Q: What does DFT (r2SCAN) give for CsNbF6 [R-3, no. 148]?
A: The gravimetric heat capacity at constant volume (298 K) is 0.495 J/g·K.